Calculations on GdNiSi (space group I41md) with hybrid DFT (HSE06) yield a formation energy of -0.8 eV per atom.
With PET-OMat-S+D3(BJ) (machine-learned potential), we obtain for HfSn4S8Se2 (space group C2/m) a formation energy of -0.7 eV per atom.
With DFT (r2SCAN), we obtain for VSe (vanadium monoselenide) (space group Pnma, orthorhombic) a formation energy of -0.7 eV per atom.
With WC, we obtain for K4Cu2PSb (space group Amm2) (remark: doubtful: it includes the strain energy of another functional's geometry) a formation energy of -0.3 eV per atom.
Calculations on Be₄Te₅Zn (space group I-4m2, tetragonal) with hybrid DFT (HSE06) yield a formation energy of -0.5 eV per atom.
With DFT (r2SCAN), we obtain for La₃Sb₂Te (space group P-3m1, trigonal) a formation energy of -1.7 eV per atom.
Calculations on Sb₂SnSr₂ (space group Cmc2₁, orthorhombic) with DFT (PBEsol) yield a formation energy of -0.8 eV per atom.
Calculations on Pd6In2SnSb (space group P-6m2) with DFT (r2SCAN) yield a formation energy of -0.4 eV per atom.
With DFT (r2SCAN), we obtain for Mg₂O₆Sn₃Zn (space group Pm, monoclinic) (remark: doubtful: it includes the strain energy of another functional's geometry) a formation energy of -1.8 eV per atom.
With r2SCAN+SOC, we obtain for Hf₂Se₇TeZr₂ (space group Cm, monoclinic) (remark: doubtful: it includes the strain energy of another functional's geometry) a formation energy of -1.5 eV per atom.
Calculations on As₅BGaIn₃ (space group R3m, rhombohedral) with PET-OMat-S (machine-learned potential) yield a formation energy of 0.0 eV per atom.
Calculations on Ca₂MoO₄ (space group I4/mmm, tetragonal) with DFT (LDA) (remark: doubtful: it includes the strain energy of another functional's geometry) yield a formation energy of -3.0 eV per atom.
With r2SCAN-L, we obtain for AlAu₂BSe₄ (space group I-4, tetragonal) a formation energy of -0.2 eV per atom.
With MACE-MPA-0 (machine-learned potential), we obtain for CuAlO₂ (copper aluminum oxide) (space group I-42d, tetragonal) a formation energy of -2.0 eV per atom.
With DFT (r2SCAN), we obtain for GeSnV (space group P3₁12, trigonal) (remark: doubtful: it includes the strain energy of another functional's geometry) a formation energy of 0.1 eV per atom.
With DFT (r2SCAN), we obtain for CoNi4Cu2 (space group C2/m) a formation energy of 0.0 eV per atom.
With hybrid DFT (HSE06), we obtain for As₂In₅N₂Sb (space group R3m, rhombohedral) (remark: doubtful: it includes the strain energy of another functional's geometry) a formation energy of 0.1 eV per atom.
With DFT (r2SCAN), we obtain for PtSiZr (space group P-62m, hexagonal) a formation energy of -1.2 eV per atom.
Calculations on NiSi (nickel monosilicide) (space group Pmmn, orthorhombic) with RPA@r2SCAN yield a formation energy of -0.3 eV per atom. Measurements on NiSi (Pnma) find a formation enthalpy of -89.6 kJ/mol (298 K).
Calculations on Al₃Co₂Ta (space group P4/mmm, tetragonal) with DFT (r2SCAN) yield a formation energy of -0.5 eV per atom.
Calculations on Li₄MnTe₄ (space group I-42m, tetragonal) with SCAN (remark: doubtful: it includes the strain energy of another functional's geometry) yield a formation energy of -0.7 eV per atom.
Calculations on Ba₂Cd₄GeO₁₄Si₃ (space group Pm, monoclinic) with DFT (PBEsol) yield a formation energy of -2.2 eV per atom.
With DFT (r2SCAN), we obtain for CaCu₂O₃ (space group Cmmm, orthorhombic) (remark: doubtful: it includes the strain energy of another functional's geometry) a formation energy of -1.5 eV per atom.
Calculations on W2Se3Te (space group P3m1) with rev-vdW-DF2 yield a formation energy of -0.4 eV per atom.
With r2SCAN+D3(BJ), we obtain for Ge3TeS3Se2 (space group P3m1) a formation energy of -0.2 eV per atom.
Calculations on Hg₂Mg₂Se₃Te (space group R3m, rhombohedral) with PET-OMat-S (machine-learned potential) yield a formation energy of -0.7 eV per atom.
With PET-MAD-S 1.6 (machine-learned potential), we obtain for Hg₂S₄SeZn₃ (space group I-4m2, tetragonal) a formation energy of -0.7 eV per atom.
Calculations on MoWZr (space group Imma, orthorhombic) with DFT (PBEsol) yield a formation energy of -0.1 eV per atom.
Calculations on InOSc₂ (space group R-3m, rhombohedral) with hybrid DFT (HSE06) yield a formation energy of -1.7 eV per atom.
With DFT (LDA), we obtain for HgS₄SnTl₂ (space group C2, monoclinic) (remark: doubtful: it includes the strain energy of another functional's geometry) a formation energy of -0.4 eV per atom.
With vdW-DF-cx, we obtain for Cu₂F₆Mg (space group P-31m, trigonal) (remark: doubtful: it includes the strain energy of another functional's geometry) a formation energy of -2.2 eV per atom.
With MACE-MPA-0 (machine-learned potential), we obtain for AuCsHgO₂ (space group Cmme, orthorhombic) a formation energy of -0.7 eV per atom.